First-principles data

DFT-PBEsol run on B1 scandium monosulfide, DFT-r2SCAN optimised crystal structure finished: ρ₀λ figure of merit in the constant-mean-free-path approximation = 8.63 ×10⁻¹⁶ Ω m²
HSE06 on r2SCAN geometries run on amorphous In-Ga-Zn-O (In:Ga:Zn = 2:2:1), O atom (bonded to 1 In, 2 Ga and 1 Zn; 3.06 Å from the defect) at interstitial H (charge -1; as a hydroxyl; nearest metals Zn at 2.3 Å, Zn at 2.4 Å, Ga at 2.7 Å, Zn at 2.7 Å and Ga at 2.7 Å) (remark: such values missed their lab check; a learned potential made the glass; the structure isn't a minimum in HSE06; metals trap two of the electrons, and in HSE06 such forms are almost never as stable as charge +1) finished: ¹⁷O quadrupolar coupling constant C_Q = 2.86 MHz
transition-state theory on r2SCAN+rVV10 run on diamond(111), with one H on each top C atom, reaction C-H* + MoO2Cl2 → C-MoO2Cl* + HCl (ligand exchange on a hydrogen-ended surface), cell cross-section 0.88 nm² parallel to the surface (remark: not checked against measurements) finished: log10 of the reaction rate per free site in s⁻¹ from the gas at 1 Torr and 100 °C = -40.8, log10 of the reaction rate per free site in s⁻¹ from the gas at 1 Torr and 200 °C = -31.8, log10 of the reaction rate per free site in s⁻¹ from the gas at 1 Torr and 300 °C = -25.9, log10 of the reaction rate per free site in s⁻¹ from the gas at 1 Torr and 400 °C = -21.7, log10 of the rate constant in s⁻¹ from the adsorbed state at 100 °C = -34.2, log10 of the rate constant in s⁻¹ from the adsorbed state at 200 °C = -24.2
rev-vdW-DF2 run on ruthenium incorporated at one Al lattice site 2.3 Å beneath the Al-terminated (001) surface of CuAl2 (θ) (remark: this method missed its lab check on pure metals) finished: Ru_Al defect formation energy with chemical potentials from solid Ru and solid Al = -0.04 eV, impurity segregation energy, E(this site) − E(same site type 4.7 Å deep) = 0.05 eV
transition-state theory on r2SCAN+rVV10 run on clean TiN(100) surface, bis(ethylcyclopentadienyl)ruthenium adsorbed on a full inhibitor layer of bis(dimethylamino)dimethylsilane (bound by SiMe2(NMe2)2 → SiC4H12N* + C2H6N*; 1.1 per nm²), surface cell area 1.78 nm², p = 10 Pa (remark: not checked against measurements; with estimated vibrations) finished: base-10 logarithm of the equilibrium fractional coverage of the intact adsorbate at 250 °C, without reactions = -7.7
rev-vdW-DF2//r2SCAN+rVV10 run on (010) face of orthorhombic NiSi (Pnma, b shortest), initially bare, with chlorine adsorbed at an areal density of 0.9 atoms nm⁻², simulation cell with a 1.13 nm² cross-section parallel to the surface (remark: the starting surface has a lower form) finished: electron work function = 5.04 eV, work function change upon surface modification = 0.17 eV
RPBE//rev-vdW-DF2 run on SiN(ads) on Si-terminated WSi2(112), tetragonal phase (remark: the same calculation in rev-vdW-DF2 missed its lab check; the surface itself rearranges) finished: ΔE_form with NH3, SiH4 and H2 gases as the energy reference = 0.37 eV
RPBE run on CuAl in C2/m, No. 12, magnesium substitutional on copper (Mg_{Cu}), Cu site, Wyckoff position 4i, nearest neighbor Al at 2.38 Å, β = 125° (remark: not checked against measurements) finished: formation energy relative to the most stable Mg site in the extreme Cu-rich limit, where a native defect has zero formation energy = 1.37 eV, formation energy relative to the most stable Mg site in the extreme Al-rich limit, where a native defect has zero formation energy = 0.57 eV, relative formation energy of Mg (most stable site = 0) at chemical potentials midway between the two limits = 0.97 eV
RPBE run on the L12 Al3Sc(111) / about 10 Å of melt-quenched TiN / L12 Al3Sc(111) junction, the lowest in energy of 3 small samples, listed from the bottom up, close-packed rows parallel, the two leads twinned (remark: the same calculation in r2SCAN missed its lab check; a learned potential made the glass; the film has reacted with the leads) finished: rigid work of separation at the weakest rigid cut = 2.13 J/m^2, rigid work of separation (between the lower Al3Sc and the TiN) = 6.18 J/m², rigid work of separation (between the TiN and the upper Al3Sc) = 2.67 J/m²
transition-state theory on optB88-vdW//r2SCAN+rVV10 (no better than guessing on published processes) run on clean silicon (100) with p(2×2) buckled dimers versus amorphous HfO2 with OH groups at a density of 6.7 nm⁻², initial uptake of BCl3 with no inhibitor, precursor partial pressure 10 Pa (remark: r2SCAN+rVV10 missed its lab check on sticking probabilities; first steps on ideal surfaces, not a film's selectivity; one patch of a glass that a learned potential made; this approach missed its lab check on selectivity; uptake on HfO2 may be too high; uptake on bare Si may be too high) finished: log₁₀ of the uptake rate on bare Si relative to that on HfO2 (T = 400 °C) = -0.2
hybrid DFT (HSE06) run on β-silicon nitride in P63/m, No. 176, antimony substitutional on nitrogen (Sb_{N}), charge -3, spin 1/2, on the N site with 3 Si at a mean 1.74 Å, about C1 symmetry, nucleus: Si with 3 N at 1.82 to 1.84 Å and 1 Si at 2.40 Å, 3.04 Å from the atom with the most spin (remark: this charge is never the stable one; the isotropic part lacks core polarization) finished: ²⁹Si Fermi contact term = -34.8 MHz, ²⁹Si anisotropic HFCC A_aniso (A∥ = A_iso + 2A_aniso) = -10.2 MHz
r2SCAN+rVV10 run on Si4O5N2 glass, one CO2 molecule, diffusion bottleneck of a single cell, in an Si6N1O5 ring, centered 1.97 Å from the closest atom of the guest-free glass, closest contact d(C–O) = 2.43 Å (remark: a learned potential made the glass; for the intact gas, which may also react with the glass) finished: length of the diffusive jump over the energy barrier = 5.5 Å, maximum displacement of any glass atom between the initial and final states of the hop = 0.2 Å, activation energy for that single hop out of the shallower well (coarser computational settings) = 1.59 eV, activation energy for that single hop out of the deeper well (coarser computational settings) = 1.62 eV
B3LYP-D4/C-PCM run on the first transition state in the aqueous cleavage of the Si-O bond of Si(OSiH3)F2-OSiH3 (a cluster model of SiO2) by HF with H3PO4, 3 further explicit waters, etchant at 1 mol/L, its parts already together, associative path; at this point: Si-F forms finished: d(Si–O) for the bond to the leaving group = 1.620 Å, abs(ν_imag) = 171 cm^-1, length of the partially formed Si-F bond = 2.262 Å, ∠(forming bond, bond to LG) = 83 degrees
DFT (r2SCAN) run on amorphous In-Zn oxide (In:Zn = 1:5), O atom (bonded to 4 Zn; 2.70 Å from the defect) at interstitial H (charge +1; as a hydroxyl; nearest metals Zn at 2.4 Å, Zn at 2.5 Å, Zn at 2.6 Å, Zn at 2.6 Å and Zn at 2.7 Å) (remark: not checked against measurements; a learned potential made the glass; includes a lasting rearrangement of the glass; without the cell's charged background, about 0.2 eV higher per unit of positive charge; with the core hole its sign may differ) finished: O 1s XPS binding energy shift (initial-state approximation) referenced to the mean of all O sites in the defect-free film = -0.47 eV, initial-state chemical shift of the O 1s XPS binding energy from the same atom's defect-free value = 0.16 eV
r2SCAN+rVV10 run on BiPh3 adsorbed on α-cristobalite SiO2(101) with 4.9 single silanols per nm², coverage 0.61 per nm², intact (remark: this method missed its lab check) finished: adsorbate binding energy E_b (more negative = stronger binding) = -1.10 eV
DFT-PBEsol run on HfO2:Ta,N (P21/c monoclinic) with 3.12% cation-site Ta and 1.56% anion-site N, relaxed lattice parameters and positions (zero stress), one Hf31TaO63N SQS, no configurational averaging (remark: not checked against measurements) finished: energy above the polar orthorhombic phase (Pca2_1) = -64.7 meV per formula unit